First-principles data

C6H4Cl2O2 (P21/c) was studied in r2SCAN+rVV10 shifted to the HSE06 gap, where its static refractive index n(0) equals 1.81, its high-frequency relative permittivity equals 3.26, its n(589 nm) equals 1.85, its long-wavelength Δn equals 0.459, its optical anisotropy Δn (589 nm) equals 0.510 and its ν_d equals 23. Within r²SCAN, WNi5Ir4 (P-1) is found to have a W 5d projected DOS at the Fermi level (states/eV per W atom) of 0.47, a Ni 3d projected DOS at the Fermi level (states/eV per Ni atom) of 0.94 and an Ir 5d projected DOS at the Fermi level (states/eV per Ir atom) of 0.95. Cu2CdSnTeSe3 (Cm) was studied in HSE06 + SOC, where its m_h* in the heaviest direction equals 1.3 m_e, its hole DOS mass m_dh equals 0.51 m_e and its N_V (300 K) equals 9.1e+18 cm⁻³. Pt2Si3 (P63/mmc) was studied in r²SCAN, where its shortest Pt–Si distance equals 2.42 Å. Bi2FeTiO6 (P21/c) was studied in r2SCAN+U, where its Ti 3d electron count per atom (filled states) equals 1.9, its VBM-referenced center of mass of the occupied Ti 3d partial DOS equals -4.33 eV, its O 2p electron count per atom (filled states) equals 5.0 and its VBM-referenced center of mass of the occupied O 2p partial DOS equals -3.66 eV. Within r²SCAN, BaLa5Zn6 (Cmmm) is found to have a ΔE_f of -0.28 eV atom⁻¹. Within r²SCAN, Y6IrS5 (C2/m) is found to have a shortest Y–Ir distance of 2.72 Å and a shortest Y–S distance of 2.80 Å. ZrPdAuAl (P63mc) was studied in r²SCAN, where its L* equals 74, its CIE a* equals -3, its colour coordinate b* equals -5 and its CIELAB chroma equals 6.